Calculated properties

| Compound | Case | Theory | Remark | Reaction energy at infinite separation of the adsorbed species [eV] |
|---|---|---|---|---|
| surface reaction SiHCl_ads → SiH_ads + Cl_ads on single-crystal Mo(110) | - | r²SCAN+rVV10//rev-vdW-DF2 | not checked against measurements | -1.03 |
| the reaction H2* → 2 H* on Ru(0001) precovered with 5.9 I per nm² | 1.02 nm² cell | r²SCAN+rVV10//rev-vdW-DF2 | not checked against measurements | -0.23 |